First-principles data

the copper(II) tantalate(100) surface (P-1, no. 2) (14.6 Å slab) was studied in PBEsol (remark: not the ground state), where its ionization potential equals 5.60 eV.
Within r2SCAN, the indium orthovanadate-V(001) surface (9.8 Å slab) is found to have an ionization potential of 7.08 eV.
Within r2SCAN+D3(BJ)-ATM, the (11-20) facet of strontium magnesium phosphide SrMg₅P₄ (P-3m1, no. 164) (4.2 Å slab) is found to have an ionization potential of 4.47 eV.
Within HSE03, a two-dimensional crystal of Br1 Cl1 Zr1 (P2₁/m, no. 11) (1-layer) is found to have an ionization potential of 4.77 eV.
The (110) facet of thallium indium iodide Tl₃In₂I₅ (C2/m, no. 12) (9.2 Å slab) was studied in LDA, where its ionization potential equals 5.40 eV.
Within LDA, the (010) surface of RbCl2F (Cm) (6.9 Å film) is found to have an ionization potential of 6.11 eV.
the As1 Cu1 Ga2 Se2(110) surface (Cmc2₁, no. 36) (11.9 Å slab) was studied in LDA+U, where its ionization potential equals 5.02 eV.
The (11-20) surface of RbCrSe2 (R-3m) (7.6 Å film) was studied in PBEsol, where its ionization potential equals 3.18 eV.
The (010) facet of sodium aluminum selenide NaAlSe₂ (C2/c, no. 15) (13.2 Å slab) was studied in r2SCAN, where its ionization potential equals 6.21 eV.
The (110) surface of AgAsO3 (C2/m) (16.3 Å film) was studied in HISS, where its ionization potential equals 7.65 eV.
Within PBEsol, the (001) facet of lutetium zirconium oxide Lu₂ZrO₅ (Cmcm, no. 63) (10.7 Å slab) is found to have an ionization potential of 4.59 eV.
the Cd1 Se2 Te3 Zn4(11-20) surface (R3m, no. 160) (6.3 Å slab) was studied in LDA, where its ionization potential equals 5.56 eV.
Within r2SCAN, the B1 In1 Sb2(11-20) surface (P3m1, no. 156) (6.1 Å slab) is found to have an ionization potential of 4.04 eV.
the ordered Cd₀.₅Zn₀.₅S(010) surface (Cm, no. 8) (9.8 Å slab) was studied in HISS, where its ionization potential equals 6.98 eV.
Within PBEsol, the Ag1 In1 Se1 Te1(010) surface (Cc, no. 9) (4.4 Å slab) is found to have an ionization potential of 5.68 eV.
The (010) facet of barium copper selenide BaCu₂Se₂ (Pnma, no. 62) (8.3 Å slab) was studied in PBEsol, where its ionization potential equals 3.75 eV.
the Al4 As3 Ga1 P2(100) surface (I-4m2, no. 119) (4.0 Å slab) was studied in GAM, where its ionization potential equals 5.49 eV.
The (010) surface of AgF2 (Pbcn) (5.3 Å film) was studied in AM05, where its ionization potential equals 7.38 eV.
Within r2SCAN, the (100) facet of tin tantalum oxide SnTaO₃ (C2, no. 5) (7.7 Å slab) is found to have an ionization potential of 5.76 eV.
Within r2SCAN, the ordered InP₀.₅As₀.₅(010) surface (Cm, no. 8) (4.2 Å slab) is found to have an ionization potential of 5.46 eV.
The (010) facet of scandium gallium aluminum nitride Sc₂Ga₃AlN₆ (Cmmm, no. 65) (12.8 Å slab) was studied in HSE06, where its ionization potential equals 4.26 eV.
Within r2SCAN, the (10-10) surface of TiMn2O6 (P-31m) (8.3 Å film) (remark: not the ground state) is found to have an ionization potential of 5.91 eV.
The (11-20) facet of rubidium potassium copper antimonide RbK₄CuSb₂ (R-3m, no. 166) (11.8 Å slab) was studied in r2SCAN, where its ionization potential equals 2.54 eV.
Within MS1, the dipotassium hexafluoronickelate(110) surface (Fm-3m, no. 225) (11.4 Å slab) is found to have an ionization potential of 8.63 eV.